DFT results

| Formula | System | Theory | Remark | a_iso(⁶⁷Zn) [MHz] | Axial component (A∥ − A_iso)/2 of the ⁶⁷Zn hyperfine tensor [MHz] |
|---|---|---|---|---|---|
| zincite (zinc oxide) | pair made of a vacancy on the O sublattice and N substituting for O (VO–NO), charge 0, spin 1/2, about Cs symmetry, nucleus: Zn with 3 O at 1.93 to 1.98 Å, 3.37 Å from the atom with the most spin | PBEsol on HSE06 geometries | this charge is never the stable one; the isotropic part lacks core polarization | 53.3 | 3.86 |